With DFT-r2SCAN, we obtain for Ti3Ag2In3 (Immm) an elastic constant C11 of 151 GPa, an elastic constant C12 of 62.3 GPa, an elastic constant C13 of 93.0 GPa, an elastic constant C22 of 137 GPa, an elastic constant C23 of 84.4 GPa and an elastic constant C33 of 131 GPa.